Simulation summary

Formula	System	Theory	Remark	Electron barrier height for polarization directed away from the interface [eV]	Φ_n (P pointing toward the interface) [eV]	Schottky barrier for holes Φ_Bp (P away from the contact) [eV]	Hole Schottky barrier height with polarization pointing toward the interface [eV]
short-circuited metal-insulator-metal stack (metal: Pt(111), insulator: wurtzite Al0.67Sc0.33N(0001))	8 cation planes thick, ordered alloy with zigzag chains of the rarer cation, fcc Pt strained to fit the film, abrupt single-domain model, with Si in place of all the outermost cations at its top interface, polarized away from the top interface	PBEsol with a finer k-mesh on r2SCAN+rVV10 geometries	the same calculation in HSE06 missed its lab check	1.43	1.77	1.27	0.93